Y4Cu4O4Se3S (I4mm); r2SCAN+rVV10 (remark: doubtful: it includes the strain energy of another functional's geometry); mixing enthalpy with respect to P4/nmm YCuOSe and P4/nmm YCuOS 1.522 meV atom⁻¹